DFT results

Mg₃Pt₂Al (space group Fd3̄m), r2SCAN structure by LAK + Boltzmann transport with a constant mean free path (remark: not checked against measurements) => transverse ordinary magnetoresistance Δρ/ρ0 (three-axis mean, B × mean free path = 100 T·nm) 5.6 %, transverse ordinary magnetoresistance Δρ/ρ0 (three-axis mean, B × mean free path = 1000 T·nm) 87 %, orbital contribution to the longitudinal magnetoresistance at Bλ = 100 T nm, averaged over x, y and z 2.3 %, orbital contribution to the longitudinal magnetoresistance at Bλ = 1000 T nm, averaged over x, y and z 24 %
melt-quenched amorphous InGaZnO₄ (quench rate 270 K/ps), Zn atom (neighbours O at 1.88, 1.95 and 2.05 Å; H at 1.75 Å; nearest metal Zn at 2.62 Å; 1.75 Å from the defect) at an O vacancy holding two H (charge 0; as two H on metals; the missing O was bonded to 1 In, 1 Ga and 2 Zn; nearest metals Ga at 1.8 Å, Zn at 2.0 Å, In at 2.2 Å, Zn at 2.3 Å and In at 3.6 Å) by r2SCAN meta-GGA (remark: such values missed their lab check; a learned potential made the glass) => nuclear quadrupole coupling constant C_Q of ⁶⁷Zn 22.7 MHz, asymmetry parameter of the nuclear quadrupole interaction 0.80
distorted, bare (100) slab of cubic TaN, surface Ta atom (bonded to 5 N, and to C of the adsorbate; 0.7 Å below the adsorbate-free surface's top heavy atom) beside reacted SiMe3(NHSiMe3) (split into C3H10NSi (on Ta) and C3H9Si (on Ta)), coverage 0.65 per nm² by RPBE ΔSCF on r2SCAN+rVV10 geometries (remark: its lab check passed, but had no case like this; the thin slab distorts; the surface is metastable, as it has a lower form; the slab is probably too thin, so it may be 0.4 eV off; its calibration, in a metal, may not carry over; other products may be lower) => BE(Ta 4f7/2) relative to the Fermi edge with single-line experimental calibration 23.80 eV
O at the [11̄0] Σ11 (332) symmetric tilt grain boundary in bcc Mo, one solute atom per 0.93 nm² by r2SCAN meta-GGA (remark: only its sign was checked against measurements) => Rice-Wang change in cleavage work per impurity atom (negative when embrittling), impurity at its minimum-energy site on either cleaved surface -1.21 eV, change in work of separation per area, solute in the most favourable surface site on either side of the fracture -0.21 J/m2
hydroxylated alpha-phase Al₂O₃ (0001) with 15.3 × 10¹⁴ bridging OH groups per cm², Cl atom (bonded to Hf; accepting an H bond from O; one of 4 alike) of intact adsorbed HfCl4, coverage 0.73 per nm² by r2SCAN on r2SCAN+rVV10 geometries => net Bader charge of the chlorine atom in the ground state -0.66 e, Bader charge on core-ionised Cl, counting the hole's positive charge 0.06 e, core-hole-induced increase in the adsorbate's Bader electron count (overestimates CT) 0.16, highest minus lowest initial-state Cl 2p3/2 core-level shift (CLS) among like atoms 0.16 eV
bilayer-stepped, H-terminated 4H-SiC(0001̄), gain peak (mostly the Si-H stretch of SiH3 bonded to Si) in the infrared difference spectrum (after less before, reacting groups only, field normal to the surface, 20 cm-1 line width) of the step SiH2(g) + H* → SiH3* (at a surface Si atom at a step's edge; with very narrow terraces), 2.6 nm² cell by r2SCAN+rVV10 (remark: not checked against measurements; the product may have lower forms) => ΔIIR gained per cell (equal-height single line) 40 km/mol
gaseous chlorodiethylaluminium (AlEt2Cl), Cl atom (bonded to Al), isolated molecule by r2SCAN ΔSCF on r2SCAN+rVV10 geometries (remark: its lab check passed, but lacked some of these elements) => Cl 2p3/2 binding energy (referenced to the vacuum level, calibrated to one measured line) 205.26 eV, Cl 2p3/2 core-electron binding energy shift (ΔCEBE) relative to Cl bound to H in an isolated HCl molecule -2.13 eV, initial-state component of the Cl 2p3/2 binding energy shift with respect to Cl bound to H in gaseous HCl -1.01 eV, Cl 2p3/2 core-level shift minus its initial-state part, relative to Cl bonded to H in gas-phase HCl -1.12 eV
gaseous Mo(CO)(N2), name: carbonyl(dinitrogen)molybdenum by ωB97M-V//ωB97X-D3(BJ) (remark: not checked against measurements; a ground state's spin is unsure) => AIE 6.04 eV, VEA 0.62 eV
amorphous In-Ga-Zn-O (In:Ga:Zn = 3:1:2), O atom (bonded to 2 In and 2 Ga; 2.94 Å from the defect) at interstitial H (charge -1; as H on metal; nearest metals Zn at 1.8 Å, In at 1.9 Å, Zn at 2.5 Å, In at 2.7 Å and Ga at 3.3 Å) by r2SCAN meta-GGA (remark: not checked against measurements; a learned potential made the glass; usually not the lowest form at this charge; includes a lasting rearrangement of the glass; without the cell's charged background, about 0.2 eV higher per unit of positive charge; with the core hole its sign may differ) => initial-state O 1s core-level shift (CLS) from the mean O binding energy in the defect-free film -0.12 eV, O 1s binding energy shift in the initial-state approximation, relative to the same atom without the defect -0.23 eV
porous organosilicate glass (SiCOH) with a CH3:Si ratio of 2:3 (Si₂₇C₁₈O₄₅H₅₄ model), reaction Si-O + NH3 → Si-NH2 + H-O of one molecule with one Si-O bond, at one 1.62 Å bond picked as typical, with the attacked Si bonded to 3 O and 1 C, and the leaving O to 2 Si at an angle of 141° to the bond, in the product by r2SCAN+rVV10 (remark: the glass is a bond-switching model) => leaving-group distance d(Si–O_lg) at the attacked Si 3.33 Å, distance of the molecule's nitrogen atom from the attacked silicon atom 1.72 Å, separation between the incoming molecule's N and the transferred H 1.78 Å, distance between the leaving O and the transferred H 0.99 Å
sulfur impurity at the CSL Σ3 (111)[11̄0] symmetric tilt boundary in face-centred cubic rhodium, one solute atom per 0.75 nm² by RPBE (remark: the same calculation in r2SCAN missed its lab check) => segregation energy at the most stable site, relative to a substitutional site in bulk Rh (negative = favorable segregation) -0.08 eV
Y-O bond breaking by H₃PO₄(aq) in Y₂O₃ modeled as an YCl₂(H₂O)-OY(OH)₂(H₂O) cluster, 3 further explicit waters, etchant at 1 mol/L, a path on which the metal first binds the new group by r2SCAN-D4/SMD//B3LYP-D4 (remark: this method missed its lab check; includes the metal's uptake of water; the metal may hold too few waters; forms with a further bridge, which can be much lower, were left out) => ΔGPC relative to isolated reactants (T = 25 °C) -143.9 kJ/mol
Co (space group Fm3̄m), unsupported Ø 0.61 nm nanowire with [110] axial orientation, made, 7 atoms per repeat, 300 K, current along the wire by r2SCAN on rescaled PBEsol geometries (remark: not checked against measurements; a lower magnetic state may have been missed) => ballistic conductance 5.48 G₀, ballistic electrical conductance divided by cross-section area 1.39 ×10¹⁵ S/m², ballistic conductance per unit area relative to bulk 1.07, electrical conductivity normalized to the bulk value for the same constant relaxation time 1.09, majority-spin fraction of the ballistic conductance 55 %
unrelaxed (coherent) Si₀.₅Ge₀.₅(001)-(2×1) layer with the in-plane lattice of Si, −2.0% strain, H-terminated surface, reaction Si2H6(g) + H* → SiH3* + SiH4(g) (exchange with a surface group; the molecule's Si atom gives one of its own H atoms to the leaving group, and takes the surface's) at a surface Si atom, 2.36 nm² cell by HSE06-D3(BJ)//r2SCAN+rVV10 (remark: not checked against measurements; one random arrangement of the alloy) => activation barrier from the adsorbed state 1.88 eV, apparent barrier referenced to separated reactants 1.32 eV, Ea,rev (from adsorbed products) 1.95 eV, energetic span of the reaction path, desorption included (largest rise from any state to a later one) 1.88 eV
clean (0001) surface of hexagonal La₂O₃, N atom (in C2H6N; bonded to 2 C, and to 2 La of the surface) of the adsorbed product of the step Hf(NMe2)4 → Hf(NMe2)3* + NMe2*, coverage 0.83 per nm² by PBEsol ΔSCF on r2SCAN+rVV10 geometries (remark: its lab check passed, but had no case like this; the product may have lower forms; a little less sure, as it converged slowly) => N 1s BE (vs. E_vac of the adsorbate-free surface, one-point calibration to experiment) 402.01 eV
bare Pt(111) slab, reaction Ru(PhEt)(Et-chd) → C16H21Ru* + H* (by C-H scission; Ru(PhEt)(Et-chd) = (1-ethyl-1,4-cyclohexadiene)(ethylbenzene)ruthenium), 1.07 nm² cell by r2SCAN+rVV10 (remark: not checked against measurements; its electronic state is in doubt) => reaction energy to the adsorbed products relative to the separated reactants (annealed surface) -3.60 eV
gaseous HCOF, name: formyl fluoride by ωB97M-V without VV10//ωB97X-D3(BJ) (remark: not checked against measurements) => isotropic static electronic polarizability 2.71 Å^3
the reaction NH3* + I* → NH2* + HI* on Al-terminated Al3Ti(110) by optB88-vdW//rev-vdW-DF2 (remark: the same calculation in rev-vdW-DF2 missed its lab check; a lower minimum lies just before the saddle) => activation barrier from reactants adsorbed at infinite separation 1.45 eV
perovskite SrTiO₃ with 1 substitutional W_Ti and 1 V_Sr in 8 formula units, lowest arrangement found, stress-free, space group R3, pseudocubic axes a ≤ b ≤ c by DFT (PBEsol) (remark: the same calculation in PBEsol on the r2SCAN+rVV10 structure missed its lab check) => ion-clamped dielectric constant in the a direction 6.11, high-frequency dielectric constant along b 6.11, optical dielectric constant along the c axis 6.11
an O vacancy near the interface of amorphous HfO2 on monolayer WSe2, 6.3 Å into the amorphous HfO2 from interface 2, at a site bonded to 3 Hf by HSE06+D3(BJ) (remark: one site in one model) => total spin moment in charge state 0 0.00 Bohr magnetons, minimum hafnium–hafnium separation across the vacancy in the 0 charge state 3.21 Å
reaction Ru(cod)(CO)* → Ru(CO)* + cod* on Ru(0001), cod: 1,5-cyclooctadiene by RPBE//rev-vdW-DF2 (remark: the barrier may be too low, as DFT didn't follow the whole path; DFT didn't follow the whole path) => activation barrier relative to the adsorbed reactant 2.04 eV
gaseous B(OMe), name: methoxoboron by CCSD(T)//ωB97X-D3(BJ) (remark: not checked against measurements) => vertical ionization potential 9.36 eV, AIE 9.05 eV
Cu(111) slab, initially bare, with O surface coverage of 27.3 atoms per square nanometre, 0.66 nm² cell by r2SCAN+rVV10 (remark: a rebuilt layer, which a real surface needn't reach; this method missed its lab check on level shifts) => vacuum level relative to the Fermi level 5.50 eV, shift in work function (ΔΦ) caused by the surface modification 0.55 eV
N at the coincidence interface of Mo(110) with Ti-terminated TiN(111), one solute atom per 0.98 nm², matched at 14:13 surface cells, rotated by 0.8°, TiN strained by 0.2% and -2.7% by r2SCAN meta-GGA (remark: this method missed its lab check; an idealized interface, with no sites tried inside the TiN) => Rice-Wang ΔW_sep per solute, solute retained on the cleaved TiN surface (< 0 embrittling) -0.41 eV, change in interfacial work of separation ΔW_sep per area, solute on the TiN side after fracture -0.07 J/m2
reaction WH2Cp2* → WH2(cyclo[CCHCHCHCH])(Cp)* + H* on W(110) by harmonic transition-state theory on rev-vdW-DF2 (remark: this method missed its lab check on barriers; it probably has a faster way to split) => lg(k_fwd/s⁻¹) at 200 °C 6.8, lg(k_fwd/s⁻¹) at 300 °C 8.0, lg(k_fwd/s⁻¹) at 400 °C 8.8, log10 of the reverse rate constant in s⁻¹ at 300 °C, per site at unit coverages 0.1, common logarithm of the reaction probability per molecule striking the surface from the gas at 300 °C 0.0
the reaction BHN(C(CH3)(NCH3))(CH3)* → BN(C(CH3)(NCH3))(CH3)* + H* on Ir(111) by rev-vdW-DF2 (remark: this method missed its lab check) => activation barrier relative to the adsorbed reactant 0.00 eV
gaseous Al(SiH3)2⁺, singlet, cation of: bis(silyl)aluminium by ωB97X-D3(BJ) => Hirshfeld charge of the aluminum atom 0.68 e, Hirshfeld charge on each silyl ligand 0.16 e
amorphous In-Ga-Zn-O (In:Ga:Zn = 2:3:1), In atom (bonded to 6 O; 3.66 Å from the defect) at interstitial H (charge -1; as H on metal; nearest metals Zn at 1.6 Å, Ga at 1.9 Å, Zn at 2.3 Å, Ga at 2.8 Å and Ga at 3.0 Å) by LAK on r2SCAN geometries (remark: such values missed their lab check, which had only other elements; a learned potential made the glass; usually not the lowest form at this charge; the sign means little, as η is near 1) => ¹¹⁵In quadrupole coupling C_Q (eQV_zz/h) 220 MHz
pyridine adsorbed on bare α-MoO3(010), coverage 0.77 per nm², intact by r2SCAN+rVV10 => adsorption energy, negative when adsorption is favourable -0.35 eV
KTaO₃ perovskite, (001) film at +1% biaxial strain, space group Amm2 by r2SCAN+rVV10 (remark: not checked against measurements) => avg. bond distance for K 2.829 Å, minimum bond length around K 2.791 Å, CN_eff(K) 12.0, maximum deviation of potassium from its ideal crystallographic position 0.05 Å, avg. bond distance for Ta 1.995 Å, minimum bond length around Ta 1.952 Å
CrB-type VB, (110) top surface, current along [001], single crystal with fully diffuse surfaces by r2SCAN + a Boltzmann size-effect model (remark: not checked against measurements; its bulk resistivity comes from a calculation that missed its lab check) => resistivity of a 5 nm wide square wire at 295 K 31.3 μΩ·cm, resistivity of a 10 nm wide square wire at 295 K 20.2 μΩ·cm, resistivity of a 20 nm wide square wire at 295 K 14.4 μΩ·cm
AlH2(Me-amd) adsorbed on Al-terminated RuAl(100), Me-amd: N,N'-dimethylacetamidinate by detailed balance with unit sticking on rev-vdW-DF2 (remark: this method missed its lab check on binding energies) => log10 k_des(200 °C) in s⁻¹ -5.5, log10 k_des(300 °C) in s⁻¹ -1.1, log10 k_des(400 °C) in s⁻¹ 2.0